First-principles data

transition-state theory on HSE06-D3(BJ)//r²SCAN+rVV10 with a ωB97M-V cluster correction gives the etch step (*Si)2(*SiI)SiI + HF(g) → (*Si)2SiIF + *SiHI (HF breaking the Si-Si dimer bond) on (100) silicon with a 2×1 dimer reconstruction and every dimer atom singly I-terminated (A_cell = 1.18 nm²) (remark: r2SCAN+rVV10 missed its lab check on barriers; a higher saddle may lie on the way; a lower path may exist; includes the strain of a crowded layer) a log10 of the elementary-step rate per free surface site in s⁻¹ from the gas at p = 1 Torr and T = 25 °C of -35.7, a log10 of the elementary-step rate per free surface site in s⁻¹ from the gas at p = 1 Torr and T = 250 °C of -19.1, a log10 of the elementary-step rate per free surface site in s⁻¹ from the gas at p = 1 Torr and T = 600 °C of -10.2, a log10 of the forward rate constant (s⁻¹) at 25 °C, starting from the adsorbed reactant of -30.1 and a log10 of the forward rate constant (s⁻¹) at 250 °C, starting from the adsorbed reactant of -12.3. transition-state theory on RPBE//r²SCAN+rVV10 predicts that the etch step (*Ge)(*GeH)2Ge(OH) + HF(g) → (*Ge)(*GeH)GeF(OH) + *GeH2 (HF breaking the Ge-Ge chain bond) on Ge(110), with one H on each top Ge atom (1.36 nm² cell) (remark: r2SCAN+rVV10 missed its lab check on barriers) has a log10 of the elementary-step rate per free surface site in s⁻¹ from the gas at p = 1 Torr and T = 25 °C of -27.4, a log10 of the elementary-step rate per free surface site in s⁻¹ from the gas at p = 1 Torr and T = 250 °C of -14.5, a log10 of the elementary-step rate per free surface site in s⁻¹ from the gas at p = 1 Torr and T = 600 °C of -7.5, a log10 of the forward rate constant (s⁻¹) at 25 °C, starting from the adsorbed reactant of -22.2, a log10 of the forward rate constant (s⁻¹) at 250 °C, starting from the adsorbed reactant of -7.5 and a log10 of the forward rate constant (s⁻¹) at 600 °C, starting from the adsorbed reactant of 0.5. transition-state theory on HSE06-D3(BJ)//r²SCAN+rVV10 predicts that the etch step (*O)SiF3 + HCl(g) → *OH + SiClF3(g) (HCl breaking the last Si-O back bond; once the site has reacted with 2 HF) on α-cristobalite SiO2(101) with 4.9 NH2 per nm² (A_cell = 1.63 nm²) (remark: r2SCAN+rVV10 missed its lab check on barriers; a higher saddle may lie on the way; the surface is metastable, as it has a lower form) has a log10 of the elementary-step rate per free surface site in s⁻¹ from the gas at p = 1 Torr and T = 250 °C of -7.5 and a log10 of the elementary-step rate per free surface site in s⁻¹ from the gas at p = 1 Torr and T = 600 °C of -3.6. transition-state theory on ωB97M-V//r²SCAN+rVV10 with a CCSD(T) cluster correction predicts that the ligand transfer F* + SiHCl(CH3)2 → Cl* + SiHF(CH3)2, which hands Cl to a top Si atom (originally bonded to 3 N and 1 F) on F/NH-terminated β-Si3N4(0001) (6.0 F/nm², 6.0 NH/nm²) (1.50 nm² slab cell) (remark: r2SCAN+rVV10 missed its lab check on barriers) has a log10 of the gas-surface reaction rate per open site in s⁻¹ at 1 Torr and 150 °C, gas phase as the initial state of -22.5, a log10 of the gas-surface reaction rate per open site in s⁻¹ at 1 Torr and 250 °C, gas phase as the initial state of -18.2, a log10 of the gas-surface reaction rate per open site in s⁻¹ at 1 Torr and 350 °C, gas phase as the initial state of -15.2, a base-10 logarithm of the forward rate constant in s⁻¹ at 150 °C, with the adsorbed state as the initial state of -16.4, a base-10 logarithm of the forward rate constant in s⁻¹ at 250 °C, with the adsorbed state as the initial state of -11.0 and a base-10 logarithm of the forward rate constant in s⁻¹ at 350 °C, with the adsorbed state as the initial state of -7.3.